We ran r²SCAN+rVV10 on a chemically disordered alloy of GaS0.114Te0.886 (space group P63/mmc, no. 194) and found that its mixing energy is 12.9 meV/atom, its alloy interaction parameter is 0.257 eV per shared site, its crystallographic density Dx is 5.24 g cm⁻³ and its deviation from Vegard's law, (V − V_Vegard)/V_Vegard is 0.7 %. When aluminum substituting for tin next to tantalum substituting for tin in rutile SnO2 is calculated with HSE06 hybrid DFT (remark: shallow levels aren't counted), the maximum stable charge is 1 e and the lower limit of the stable charge-state range is 0 e. We ran DD-RSH-CAM on a vacant nitrogen site in trigonal C1 N2 O2 Sm2 (space group P-3m1, no. 164) (remark: further charges may be stable; 4f levels left out) and found that its (1+/0) donor level above the valence band is 4.98 eV, its (1+/0) donor level below the conduction band is 1.12 eV, its (0/1-) acceptor level above the valence band is 5.46 eV, its (0/1-) acceptor level below the conduction band is 0.64 eV, its (1-/2-) double acceptor level above the valence band is 5.56 eV and its (1-/2-) double acceptor level below the conduction band is 0.54 eV. When a neutral vacant aluminum site in chalcopyrite CuAlS2 (Al-rich) is calculated with r2SCAN meta-GGA, the unrelaxed E_form is 5.08 eV. When monoclinic Cr2 Te6 Ti1(40-1) surface (space group C2/m, no. 12) (outermost layer Te, subsurface Te, Cr, Te and Ti) is calculated with r²SCAN+rVV10, the directionally averaged tensile surface stress is 0.4 N/m. When a vacant phosphorus site in luzonite-type In0.25Ga0.75P (space group P-43m, no. 215) is calculated with r²SCAN with HSE06 band edges, the ZPL of the conduction-band-to-defect transition (initial charge state +1) is 1.04 eV, the relaxation energy E_rel (electron capture, initial charge +1) is 0.43 eV, the mean energy of the phonons coupled to electron capture by a center of charge +1 is 15 meV, the lower limit of the Huang-Rhys parameter for electron capture at q = +1 is 28.2, the classical CC-diagram barrier to nonradiative electron trapping by a defect of charge +1 is 0.21 eV and the luminescence band maximum for radiative capture of an electron by the defect with charge +1 is 0.61 eV. When nitrogen substituting for selenium in stannite Cu2CdGeSe4 (space group I-42m, no. 121) (growth conditions giving the lowest defect formation energy) is calculated with r²SCAN with HSE06 band edges, the charge-state 0 formation energy (EF at the VB maximum) is 3.14 eV and the charge-state -1 formation energy (EF at the VB maximum) is 3.19 eV. When monoclinic Ba2 In1 La1 Se4(10-1) surface (space group P2/m, no. 10) (outermost layer half a plane of BaIn, subsurface Se, from the bulk band edges) is calculated with r²SCAN+rVV10, the valence band maximum below the vacuum level is 3.46 eV. When monoclinic WO3(10-2) surface (space group P21/c, no. 14) (outermost layer W, subsurface O, from the bulk band edges) is calculated with HSE06 hybrid DFT, the CBM depth below vacuum is 6.52 eV. In the lab, WO3 (P21/c) shows an electron affinity of 6.4 eV. We ran r²SCAN with HSE06 band edges on a ruthenium interstitial defect in tetragonal PbTiO3 (space group P4mm, no. 99) (remark: further charges may be stable) and found that its zero-phonon energy for hole capture at a centre of charge 0 is 1.56 eV, its dFC (hole capture, initial charge state 0) is 0.43 eV, its average vibrational quantum for hole capture by a center of charge 0 is 49 meV, its lower bound to the Huang-Rhys S factor for hole capture at a centre in charge state 0 is 8.7, its classical NMP hole-capture barrier (initial charge state 0) is 0.74 eV and its luminescence peak if a centre of charge 0 captures a hole radiatively is 1.13 eV. We ran r2SCAN meta-GGA on boron hopping between interstitial positions in In1 P1 (zinc-blende, +1 charge state) and found that its migration energy for three-dimensional diffusion is 0.77 eV. When arsenic substituting for nitrogen next to a fluorine interstitial defect in wurtzite GaN is calculated with HSE06 hybrid DFT (remark: As_N–F_i can rearrange into a lower defect; the host may rearrange around As_N–F_i(+3); F_i can rearrange into a lower defect), the complex binding energy (p-type limit, EF = Ev, energy cost of separating the pair) is 2.71 eV. When nitrogen substituting for oxygen in monoclinic O6 Si2 Zr1 (space group C2/c, no. 15) (8f site at (0.12, 0.06, 0.64)) is calculated with HSE06 hybrid DFT, the (1+/0) donor level above the valence band is 1.03 eV, the (1+/0) donor level below the conduction band is 5.76 eV, the (0/1-) acceptor level above the valence band is 2.60 eV and the (0/1-) acceptor level below the conduction band is 4.18 eV. When the interchange of one Ag atom and one Zn atom in monoclinic Ag1 O4 P1 Zn1 (space group P21/c, no. 14) (charge: 0) is calculated with r2SCAN meta-GGA, the energy cost of swapping two nearby atoms is 1.33 eV. When zirconium substituting for yttrium in hexagonal O3 Sc1 Y1 (space group P63cm, no. 185) (2a position (0, 0, 0), optimal growth conditions for forming this defect) is calculated with r²SCAN with HSE06 band edges (remark: further charges may be stable), the charge-state +1 formation energy (EF at the VB maximum) is -4.06 eV. When nitrogen substituting for carbon in tetragonal C2 Ca1 (space group I4/mmm, no. 139) is calculated with HSE06 hybrid DFT, the (1+/0) donor level above the valence band is 2.54 eV and the (1+/0) donor level below the conduction band is 0.07 eV.